Calculated properties

HSE06 on r2SCAN geometries predicts that a Zn atom (bonded to 4 O; 3.24 Å from the defect) at an O vacancy holding one H (charge -1; as H on metal; the missing O was bonded to 3 In and 1 Ga; nearest metals Ga at 1.5 Å, Zn at 1.9 Å, Ga at 2.2 Å, Zn at 3.2 Å and Ga at 3.3 Å) in InGaZnO4 in the amorphous phase (remark: such values missed their lab check; a learned potential made the glass; metals trap two of the electrons, and in HSE06 such forms are almost never as stable as charge +1) has a ⁶⁷Zn NMR quadrupolar coupling parameter C_Q of 31.1 MHz.